compound & case & theory & remark & initial-state oxygen 1s core-electron binding energy minus its mean value in the film without defects [eV] & O 1s binding energy shift in the initial-state approximation, relative to the same atom without the defect [eV] \\
\hline
non-crystalline InGaZnO$_{4}$ & O atom (bonded to 2 In and 1 Ga; 3.03 Å from the defect) at an O vacancy holding one H (charge -1; as H on metal; the missing O was bonded to 3 In and 1 Zn; nearest metals Zn at 1.6 Å, In at 1.9 Å, In at 2.4 Å, In at 2.4 Å and Ga at 3.5 Å) & r2SCAN & not checked against measurements; a learned potential made the glass; metals trap two of the electrons, and in HSE06 such forms are almost never as stable as charge +1; without the cell's charged background, about 0.2 eV higher per unit of positive charge; with the core hole its sign may differ & -0.51 & -0.12 \\
non-crystalline In-Ga oxide of metal composition In:Ga = 1:2 & O atom (bonded to 3 Ga; 3.52 Å from the defect) at interstitial H (charge +1; as a hydroxyl; nearest metals Ga at 2.4 Å, Ga at 2.4 Å, Ga at 2.7 Å, Ga at 2.8 Å and Ga at 3.0 Å) & r2SCAN & not checked against measurements; a learned potential made the glass; includes a lasting rearrangement of the glass; without the cell's charged background, about 0.2 eV higher per unit of positive charge; with the core hole its sign may differ & 0.51 & 0.13 \\
amorphous In-Ga-Zn-O (In:Ga:Zn = 2:1:1) & O atom (bonded to 1 In, 1 Ga and 1 Zn; 2.60 Å from the defect) at interstitial H (charge +1; as a hydroxyl; nearest metals Ga at 2.4 Å, In at 2.7 Å, In at 2.8 Å, Ga at 2.9 Å and Zn at 3.0 Å) & r2SCAN & not checked against measurements; a learned potential made the glass; without the cell's charged background, about 0.2 eV higher per unit of positive charge; with the core hole its sign may differ & 0.15 & -0.05 \\
amorphous In-Zn oxide (In:Zn = 1:1) & O atom (bonded to 1 In and 3 Zn; 3.76 Å from the defect) at interstitial H (charge -1; as H on metal; nearest metals In at 1.8 Å, Zn at 1.9 Å, In at 2.5 Å, In at 2.8 Å and Zn at 2.8 Å) & r2SCAN & not checked against measurements; a learned potential made the glass; usually not the lowest form at this charge; without the cell's charged background, about 0.2 eV higher per unit of positive charge; with the core hole its sign may differ & -0.23 & -0.40 \\
amorphous In-Ga-Zn-O (In:Ga:Zn = 1:1:4) & O atom (bonded to 2 Ga and 2 Zn; 3.79 Å from the defect) at interstitial H (charge +1; as a hydroxyl; nearest metals Zn at 2.3 Å, Ga at 2.4 Å, Ga at 2.7 Å, Zn at 2.8 Å and Zn at 3.2 Å) & r2SCAN & not checked against measurements; a learned potential made the glass; includes a lasting rearrangement of the glass; without the cell's charged background, about 0.2 eV higher per unit of positive charge; with the core hole its sign may differ & 0.41 & -0.05 \\
amorphous In-Ga-Zn-O (In:Ga:Zn = 4:2:3) & O atom (bonded to 2 In and 2 Zn; 3.89 Å from the defect) at interstitial H (charge -1; as H on metal; nearest metals In at 1.9 Å, In at 2.1 Å, In at 3.0 Å, Zn at 3.3 Å and Ga at 3.6 Å) & r2SCAN & not checked against measurements; a learned potential made the glass; usually not the lowest form at this charge; without the cell's charged background, about 0.2 eV higher per unit of positive charge; with the core hole its sign may differ & 0.15 & -0.04 \\
amorphous In-Ga-Zn-O (In:Ga:Zn = 2:2:1) & O atom (neighbours Ga at 1.92 Å (which has 4 O), In at 2.15 Å (6 O), In at 2.36 Å (6 O), In at 2.39 Å (6 O); 2.35 Å from the defect) at interstitial H (charge -1; as H on metal; nearest metals Ga at 1.5 Å, Ga at 2.5 Å, In at 2.6 Å, In at 3.0 Å and In at 3.1 Å) & r2SCAN & not checked against measurements; a learned potential made the glass; usually not the lowest form at this charge; includes a lasting rearrangement of the glass; without the cell's charged background, about 0.2 eV higher per unit of positive charge; with the core hole its sign may differ & 0.03 & -0.61 \\
amorphous In-Ga-Zn oxide (In:Ga:Zn = 1:1:2) & O atom (bonded to 3 In; 3.39 Å from the defect) at an O vacancy holding one H (charge -1; as H on metal; the missing O was bonded to 1 In, 1 Ga and 2 Zn; nearest metals Zn at 1.9 Å, Zn at 1.9 Å, In at 2.5 Å, Ga at 2.9 Å and In at 3.4 Å) & r2SCAN & not checked against measurements; a learned potential made the glass; it may ionize in a larger cell; metals trap two of the electrons, and in HSE06 such forms are almost never as stable as charge +1; includes a lasting rearrangement of the glass; without the cell's charged background, about 0.2 eV higher per unit of positive charge; with the core hole its sign may differ & -0.57 & -0.30 \\